Computed values

amorphous Si0.9Zr0.1O2 on GaN / r²SCAN with hybrid band edges (remark: a learned potential made the glass) / ΔE$_{v}$ (barrier for holes) 2.067 eV
Al$_{0.5}$La$_{0.5}$O$_{1.29}$N$_{0.14}$ in contact with 4H-SiC / r²SCAN with hybrid band edges (remark: a learned potential made the glass) / ΔE$_{v}$ (barrier for holes) 1.393 eV
crystalline Ru3Os on amorphous Al2O3 with 4.5 O/nm² between them / r²SCAN with HSE06 band edges (remark: a learned potential made the glass; doubtful) / p-type Schottky barrier height 3.216 eV
ZrO$_{2}$/largely disordered Au$_{3}$Re interface, interfacial oxygen 7 nm⁻² / r²SCAN with HSE06 band edges (remark: a learned potential made the glass; doubtful) / p-type Schottky barrier height 1.997 eV
amorphous Sc0.7Sr0.3O1.35 on GaN / r²SCAN with hybrid band edges (remark: a learned potential made the glass) / ΔE$_{v}$ (barrier for holes) 0.809 eV
ZrO$_{2}$/crystalline Hf$_{3}$ZrC$_{4}$ interface, interfacial oxygen 2 nm⁻² / r²SCAN with HSE06 band edges (remark: a learned potential made the glass; doubtful) / p-type Schottky barrier height 4.32 eV
ZrO$_{2}$/crystalline VAlN$_{2}$ interface, interfacial oxygen 2 nm⁻² / r²SCAN with HSE06 band edges (remark: a learned potential made the glass; doubtful) / p-type Schottky barrier height 3.728 eV
HfSiO$_{4}$/crystalline Zr$_{3}$TiC$_{4}$ interface, interfacial oxygen 4.5 nm⁻² / r²SCAN with HSE06 band edges (remark: a learned potential made the glass; doubtful) / p-type Schottky barrier height 4.787 eV
ZrO$_{2}$/Ta$_{3}$Nb interface / r²SCAN with HSE06 band edges (remark: a learned potential made the glass; doubtful) / p-type Schottky barrier height 3.981 eV
Al$_{2}$O$_{3}$/crystalline Mo$_{3}$VC$_{4}$ interface, interfacial oxygen 2 nm⁻² / r²SCAN with HSE06 band edges (remark: a learned potential made the glass; doubtful) / p-type Schottky barrier height 3.947 eV
Sr3Sn on amorphous SiO2 / r²SCAN with HSE06 band edges (remark: a learned potential made the glass; doubtful) / p-type Schottky barrier height 6.452 eV
HfO$_{2}$/largely disordered BeNb interface, interfacial oxygen 4.5 nm⁻² / r²SCAN with HSE06 band edges (remark: a learned potential made the glass; doubtful) / p-type Schottky barrier height 4.019 eV